Simulation summary

Compound  Symmetry  Functional  Calculated E_g [eV]
Te5O4F22  I41/a  G0W0 with spin-orbit coupling  7.46
CdMg5S6  C2/m  DD-r2SCANH with spin-orbit coupling  3.79